Calculated properties

* MgNi2Cu3 in R-3m: r2SCAN+rVV10 enthalpy of formation 0.02 eV atom⁻¹
* CoNi₃ in R3̄m: PBEsol average DOS within approximately ±0.2 eV of the Fermi level 1.222 states/eV per atom, avg. Fermi velocity v_F 2.957 10⁵ m/s, spin polarization near the Fermi level -72.86 %, largest local magnetic moment (spin contribution) 1.688 μB; vs measured: CoNi3 (Fm-3m): ordered moment 1.9 μB (for Co, neutron diffraction)
* Zr3TaN in Pm-3m: r2SCAN calculated bandgap 0.00 eV
* laurionite-type BaHOI, calcium dopant on a barium site, site fraction 1/8: r2SCAN+D3(BJ)-ATM substitutional energy 0.42 eV
* ZrRuFeSn(110) surface in F4̄3m, d_slab = 11.1 Å: BEEF-vdW WF 4.33 eV
* LiLa₂FeO₆ in R3̄, titanium dopant on an iron site, site fraction 1/4: r2SCAN (remark: not the ground state; doubtful) substitutional energy -3.89 eV
* Hf₃CrAl₃Ge₂ in P31m: SCAN+rVV10 average DOS within approximately ±0.4 eV of the Fermi level 0.429 states/eV per atom
* Ni₃AuSb₈(0001) surface in R3̄, d_slab = 7.3 Å: r2SCAN+rVV10 average DOS within approximately ±0.2 eV of the Fermi level 0.766 states/eV per atom
* InGaSe₃ in Cmc2₁: rVV10 average electron effective mass 0.08 mₑ
* Zr4RhGa in I422: LDA (remark: doubtful: it includes the strain energy of another functional's geometry) enthalpy of formation -0.53 eV atom⁻¹
* V₃Mo(110) surface in Cmcm, d_slab = 14.6 Å: r2SCAN+D3(BJ)-ATM average DOS within approximately ±0.2 eV of the Fermi level 1.240 states/eV per atom
* 2H-niobium(IV) telluride, neutral antisite tellurium on the niobium sublattice, 24-atom host supercell: HSE06+D3(BJ) average DOS within approximately ±0.4 eV of the Fermi level 0.456 states/eV per atom
* Ti2CuAlPt in Amm2: PBEsol (remark: doubtful: the cell and its end members may not have kept one structure) enthalpy of mixing ΔH_mix from the I4mm end members Ti₂CuAl₂ and Ti₂CuPt₂ -44.68 meV per atom
* Si₆C₅Ge in Pm, boron dopant on a carbon site (site 3 of 5), site fraction 1/10: r2SCAN substitutional energy 0.37 eV
* La2FeAlC in P4/mmm: vdW-DF-C09 average DOS within approximately ±0.4 eV of the Fermi level 0.806 states/eV per atom, spin polarization near the Fermi level -8.39 %, largest local magnetic moment (spin contribution) 1.054 μB
* Ni₃In in P6₃/mmc, zirconium dopant on an indium site, site fraction 1/6: PBEsol (remark: doubtful) net spin magnetic moment per cell 1.344 μB